Compound & Symmetry & System & Theory & Remark & Lattice thermal conductivity along the b axis at room temperature (BTE, r2SCAN+U) with the atomic mass of one element modified [W/(m·K)] & c-axis lattice thermal conductivity at room temperature from the Boltzmann transport equation in r2SCAN+U with the atomic mass of one element modified [W/(m·K)] \\
\hline
Mn3Li4O8 & C2/m & temperature: 300, mass of: Li, mass: 1.5 & Boltzmann equation in r²SCAN+U, with Li's mass set to 1.5 & without scattering by spins & 14.24 & 7.58 \\
Mg2FeO4 & Cmmm & temperature: 300, mass of: Fe, mass: 24.3 & Boltzmann equation in r²SCAN+U, with Fe's mass set to 24.3 & without scattering by spins & 14.85 & 36.19 \\